First-principles data

bare monoclinic HfO2(-111), C atom (bonded to H and 2 C, and to Hf of the surface; one of 3 alike) of intact adsorbed MgCp2, coverage 0.76 per nm²
functional: r2SCAN ΔSCF on r2SCAN+rVV10 geometries
remark: not checked against measurements; partly dissociated, with a bond stretched by over 18%
core-level C 1s binding-energy shift (relative to C bonded to H, 2 C and Mg in gaseous MgCp2): -0.84 eV
initial-state part of the C 1s shift (relative to C bonded to H, 2 C and Mg in gaseous MgCp2): 0.48 eV
final-state (screening) part of the C 1s shift (relative to C bonded to H, 2 C and Mg in gaseous MgCp2): -1.32 eV

bare β-Si3N4(0001), C atom (in C12H9Co2O6; bonded to O and Co; C-O 1.14 Å, C-Co 1.77 Å; one of 3 alike) of reacted dicobalt hexacarbonyl tert-butylacetylene (split into C12H9Co2O6 (on N and Si) and H (on N)), coverage 0.67 per nm²
functional: r2SCAN ΔSCF on r2SCAN+rVV10 geometries
remark: not checked against measurements; the surface is metastable, as it has a lower form; other products may be lower; less sure, as electrons probably drifted into a level that the hole pulls down
core-level C 1s binding-energy shift (relative to C bonded to O and Co in gaseous CCTBA, a mean over 6 such atoms): -1.14 eV
final-state (screening) part of the C 1s shift (relative to C bonded to O and Co in gaseous CCTBA, a mean over 6 such atoms): -1.17 eV

hydroxylated (0001) surface of α-Al2O3 with a bridging OH density of 15.3 nm⁻², C atom (in a molecule with no bond to the surface; bonded to H and 2 C; one of 5 alike) of intact adsorbed benzaldehyde, surface concentration Γ = 0.73 nm⁻²
functional: HSE06 ΔSCF on r2SCAN+rVV10 geometries
remark: not checked against measurements; less sure, as electrons probably drifted into a level that the hole pulls down
core-level C 1s binding-energy shift (relative to C bonded to H and 2 C in gaseous benzaldehyde, a mean over 5 such atoms): -1.07 eV

α-cristobalite SiO2(101) surface with 4.9 single silanol groups per nm², C atom (in C9H23HfN2O; bonded to 3 H and N; 3.9 Å above the adsorbate-free surface's top heavy atom) of the adsorbed product of the step O-Hf(NEtMe)3* + iPrOH → O-Hf(NEtMe)2(OiPr)* + HNEtMe (earlier: Hf(NEtMe)4 binds at O-H and loses NEtMe as HNEtMe), surface concentration Γ = 0.61 nm⁻²
functional: PBEsol ΔSCF on r2SCAN+rVV10 geometries
remark: not checked against measurements; the product may have lower forms
core-level C 1s binding-energy shift (relative to C bonded to 3 H and N in gaseous Hf(NEtMe)4, a mean over 4 such atoms): -0.18 eV

Ru(0001) with a quarter monolayer of atomic oxygen adsorbed at hcp hollows in a (2×2) arrangement, C atom (bonded to 2 H, C and Si) of intact adsorbed Si(nPr)(OMe)3, surface concentration Γ = 0.57 nm⁻²
functional: r2SCAN ΔSCF on r2SCAN+rVV10 geometries
remark: not checked against measurements
core-level C 1s binding-energy shift (relative to C bonded to 2 H, C and Si in gaseous Si(nPr)(OMe)3, after adding the adsorbate-free surface's work function): -0.12 eV
initial-state part of the C 1s shift (relative to C bonded to 2 H, C and Si in gaseous Si(nPr)(OMe)3, after adding the adsorbate-free surface's work function): 1.37 eV
final-state (screening) part of the C 1s shift (relative to C bonded to 2 H, C and Si in gaseous Si(nPr)(OMe)3, after adding the adsorbate-free surface's work function): -1.49 eV

SiO2 on 4H-SiC(11-20), C atom (bonded to 3 Si at 1.77 to 1.79 Å; 2.2 Å from the defect's centre; 0.7 Å into the 4H-SiC from the interface) at a Si vacancy with added 2 H (charge -2; 2.2 Å into the 4H-SiC from the interface) in a stack
functional: r2SCAN ΔSCF on HSE06 geometries
remark: atoms' shifts narrowly missed their lab check; one small model of the interface
core-level C 1s binding-energy shift (relative to the mean line inside the 4H-SiC without the defect): -2.61 eV

pristine copper (111) substrate, C atom (bonded to H and 2 C; one of 4 alike) of intact adsorbed benzotriazole, surface concentration Γ = 1.14 nm⁻²
functional: RPBE ΔSCF on r2SCAN+rVV10 geometries
remark: not checked against measurements
core-level C 1s binding-energy shift (relative to C bonded to H and 2 C in gaseous benzotriazole, a mean over 4 such atoms, after adding the adsorbate-free surface's work function): -1.43 eV